DFT results

crystal, space group, case, functional, remark, result
gas-phase dissociative ionization e⁻ + MgH(iPr) → MgH + iPr⁺ + 2 e⁻, -, -, ωB97M-V//ωB97X-D3(BJ), not checked against measurements, 0 K thermochemical limit for the reaction 9.46 eV
single Mo atom on freestanding monolayer 1H-WSe2 with one W and three adjacent Se atoms removed from the upper face, -, "binding site reached from above, in-plane periodic sheet, 77 atoms per cell excluding the adatom", HSE06+rVV10 on r2SCAN+rVV10 geometries, -, "HOMO level, with the atom-side vacuum level as zero -5.35 eV; absolute LUMO level on the vacuum scale, atom side -4.39 eV"
"atomic F adsorbed on fluorinated monoclinic ZrO2(-111), with 18.0 F per nm²", -, θ = 0.75 nm⁻², r2SCAN+rVV10, "the surface is metastable, as it has a lower form; a bond of the surface opens", "min. d(F–Zr), adsorbate F to surface Zr 1.94 Å"
otherwise H-covered Ge(001)-2×1, -, "reaction SiH2Cl2(g) → SiH2Cl* + Cl* (dissociative adsorption) at the two atoms of one dimer (bare Ge and bare Ge), 2.56 nm² cell", transition-state theory on RPBE//r2SCAN+rVV10, r2SCAN+rVV10 missed its lab check on barriers, log10 of the rate in s⁻¹ per unoccupied site for gas-phase reactant at 1 Torr crossing the barrier at 300 °C -4.3; log10 of the rate in s⁻¹ per unoccupied site for gas-phase reactant at 1 Torr crossing the barrier at 400 °C -3.4; log10 of the rate in s⁻¹ per unoccupied site for gas-phase reactant at 1 Torr crossing the barrier at 500 °C -2.8
CH2OH(a) → CH2(a) + OH(a) at the Al-terminated Al3Ti(110) surface, -, -, harmonic transition-state theory on rev-vdW-DF2, this method missed its lab check on barriers, "lg(k_fwd/s⁻¹) at 200 °C 7.5; lg(k_fwd/s⁻¹) at 300 °C 8.4; lg(k_fwd/s⁻¹) at 400 °C 9.1; log₁₀(k_−1/s⁻¹), reverse step, per site with θ = 1 for each reacting adsorbate, T = 300 °C -5.1"
orthorhombic titanium disilicide, "Cmcm, No. 63", V_Ti defect, r²SCAN, this method missed its lab check on diffusion in compounds; a lower path may exist, "a-axis diffusion barrier 4.23 eV; Q_a (E_f + E_m), stoichiometric crystal at 300 °C 5.13 eV; migration barrier along b 6.63 eV; activation energy Q for diffusion ∥ b, defect formation energy plus migration barrier, stoichiometric compound at 300 °C 7.53 eV; E_m along c 4.30 eV; activation energy for diffusion along c (formation + migration), stoichiometric crystal at 300 °C 5.20 eV"
clean Cu(111) surface, -, "Si atom (bonded to 3 H and N, and to 2 Cu of the surface) of intact adsorbed SiH3(NiPr2), θ = 1.14 nm⁻²", r2SCAN ΔSCF on r2SCAN+rVV10 geometries, "not checked against measurements; at best metastable, as a reacted form is lower", "ΔBE(Si 2p3/2) vs. Si bonded to 3 H and N in SiH3(NiPr2)(g) (adsorbate-free surface work function added) -1.10 eV; initial-state part of the Si 2p3/2 shift (relative to Si bonded to 3 H and N in gaseous SiH3(NiPr2), after adding the adsorbate-free surface's work function) 1.91 eV; final-state (screening) part of the Si 2p3/2 shift (relative to Si bonded to 3 H and N in gaseous SiH3(NiPr2), after adding the adsorbate-free surface's work function) -3.01 eV"
"wz-AlN:Be,Ge with 8.33% Be and 8.33% Ge as percentages of all cation sites", -, "stress-free, Al40Be4Ge4N48 SQS supercell, one configuration, monodomain", r2SCAN+rVV10, not checked against measurements, elastic tensor component C11 403 GPa; elastic tensor component C12 136 GPa; elastic tensor component C13 104 GPa; elastic tensor component C33 377 GPa; elastic tensor component C44 121 GPa